At the transition-state theory on PBE0-D3(BJ) on r2SCAN+rVV10 geometries level, one H2O molecule in a-Ga2O3 (remark: not checked against measurements; a learned potential made the glass; for the intact gas, which may also react with the glass; may be too low, as a cell with no path isn't counted; uncertain by an order of magnitude or more; a real film may be far more permeable; in some cells the gas reacts beyond the saddle, or one of the path's saddles is unconfirmed, so the barrier may be too low) shows a log10 of the permeability in mol/(m s Pa) (dilute gas, 25 °C, median from one cell) of -55.3, a log10 of the permeability in mol/(m s Pa) (dilute gas, 200 °C, median from one cell) of -41.0 and a log10 of the permeability in mol/(m s Pa) (dilute gas, 400 °C, median from one cell) of -33.8.
According to transition-state theory on HSE06-D3(BJ)//r2SCAN+rVV10, the reaction O-SiPh(OMe)2* + H2O → O-SiPh(OH)(OMe)* + MeOH (co-reactant's ligand exchange; following O-H* + SiPh(OMe)3 → O-SiPh(OMe)2* + MeOH; the grafted Si is bonded to one O of the surface) on amorphous SiO2 with 4.1 OH/nm² (1.45 nm² supercell) (remark: r2SCAN+rVV10 missed its lab check on barriers; a higher saddle may lie on the way; one patch of a glass that a learned potential made) has a log10 k (s⁻¹) for barrier crossing from the adsorbed state, 300 °C of 1.6 and a log10 k (s⁻¹) for barrier crossing from the adsorbed state, 400 °C of 3.1.